DFT results

| crystal | space group | method | remark | B/G ratio | longitudinal wave velocity [km s⁻¹] | transverse elastic wave velocity v$_t$ [km s⁻¹] | Debye sound velocity v$_D$ [km s⁻¹] | Debye characteristic temperature [K] | minimum lattice thermal conductivity κ$_{min}$ [W/m·K] |
|---|---|---|---|---|---|---|---|---|---|
| Ag4GeTe3 | Cc | r2SCAN+rVV10 | - | 3.49 | 2.77 | 1.26 | 1.42 | 143 | 0.34 |
| CaPtAuAl2 | P4/nmm | r²SCAN | metallic, and in good metals electrons carry most of the heat | 4.69 | 3.96 | 1.62 | 1.83 | 202 | 0.55 |
| Ti$_2$NbCo | P4/mmm, #123 | r²SCAN | metallic, and in good metals electrons carry most of the heat | 3.01 | 5.69 | 2.73 | 3.07 | 367 | 1.0 |
| Co$_3$CrSe$_4$ | P$\bar{4}$3m, #215 | r²SCAN | - | 1.51 | 3.54 | 2.10 | 2.32 | 251 | 0.57 |